Calculated properties

r2SCAN gives CaLa5In3 in P-62m an electrons per atom (filled shells, In 5p) of 2.4 and a band centre from the Fermi level (filled shells, In 5p) of -1.14 eV.

r2SCAN gives U2OsC2 in I4/mmm a bulk modulus of 191 GPa.